compound  space group  functional  mean net atomic charge of Fe from Bader analysis [e]  mean net atomic charge of Co from Bader analysis [e]  mean net atomic charge of Ir from Bader analysis [e]
Fe3Co2Ir4  C2/m  r²SCAN  0.67  0.36  -0.68